TaWMoP3 [Pmm2] by v2-sregTM => electronic DOS in a window of about ±0.4 eV centered on the Fermi energy 0.366 states/eV per atom
PtAg₂Hg₂Cu₃ [Pmmm] by DFT-LDA => electronic DOS in a window of about ±0.4 eV centered on the Fermi energy 0.307 states/eV per atom
Ba₆PtAu₂Zn [R3] by DFT (PBEsol) => electronic DOS in a window of about ±0.4 eV centered on the Fermi energy 0.786 states/eV per atom
La2Rh3Al [R-3m] by DFT (PBEsol) => electronic DOS in a window of about ±0.4 eV centered on the Fermi energy 0.450 states/eV per atom
Nb₂V₃Al [R3̄m], Mo atom occupying a vanadium lattice site (Mo_V), 1/12 substitution by r2SCAN+SOC => electronic DOS in a window of about ±0.4 eV centered on the Fermi energy 0.992 states/eV per atom
Cr2Co [I4/mmm] by v2-sregTM => electronic DOS in a window of about ±0.4 eV centered on the Fermi energy 0.887 states/eV per atom
WSe₃ (tungsten triselenide) [Cmcm] by rSCAN => electronic DOS in a window of about ±0.4 eV centered on the Fermi energy 0.414 states/eV per atom
YAlSi [P31m], neutral Si-on-Al antisite defect (Si_Al), periodic cell with 54 atoms by DFT-LDA => electronic DOS in a window of about ±0.4 eV centered on the Fermi energy 0.421 states/eV per atom
anti-CdI2-type dititanium oxide by DFT-LDA => electronic DOS in a window of about ±0.4 eV centered on the Fermi energy 0.434 states/eV per atom
ScCoSn4 [Fmmm], neutral Sn vacancy (site 1 of 2), 24-atom cell by DFT (r2SCAN) => electronic DOS in a window of about ±0.4 eV centered on the Fermi energy 0.531 states/eV per atom
Ca2Au3Bi [P6/mmm] by r2SCAN+D3(BJ) (remark: doubtful) => electronic DOS in a window of about ±0.4 eV centered on the Fermi energy 0.335 states/eV per atom
Sc5Ir3 [P-1], Ti substituting for Sc (site 2 of 3), 1 in 20 by DFT (r2SCAN) => electronic DOS in a window of about ±0.4 eV centered on the Fermi energy 0.708 states/eV per atom